First-principles data

Task: estimate the DFT (PBE) result for B19 MoPt.
Answer: magnetic moment 0.00 μ_B/atom